Simulation summary

According to HSE06+D3(BJ), PVS4 (No. 2) has a density of states within about 0.4 eV of the Fermi level of 0.018 states/eV per atom and a largest spin moment on one atom of 1.595 μB. At the TASK level, the ordered SnS0.2Te0.8 (11-20) surface (No. 166) (d_slab = 8.8 Å) shows an electron affinity of 3.31 eV. At the DFT-PBEsol level, the TiNi8 (110) surface (No. 139) (d_slab = 15.8 Å) shows a work function of 4.91 eV. According to PET-OMat-S (machine-learned potential), CrCoNi2 (No. 123) has a shear modulus (Hill average) of 110.4 GPa, a Young's modulus (Hill average) of 278.2 GPa, an elastic constant C11 of 293.4 GPa, an elastic constant C12 of 153.2 GPa, an elastic constant C13 of 140.9 GPa and an elastic constant C33 of 284.8 GPa. At the AM05 level, the ZrCoPt2 (100) surface (No. 139) (d_slab = 3.9 Å) shows a density of states within about 0.2 eV of the Fermi level of 1.198 states/eV per atom and a largest spin moment on one atom of 1.655 μB. At the DFT-r2SCAN level, CaV2O5 (No. 59) shows a largest spin moment on one atom of 0.768 μB. According to DFT-PBEsol, Ba4PtP (No. 15) has a volume of 44.5 Å³ per atom. According to DFT-HSE06, a substitutional Zn impurity at the Ge site in Sr2NiGe (No. 160) (1/7 substitution) has a density of states within about 0.4 eV of the Fermi level of 0.591 states/eV per atom.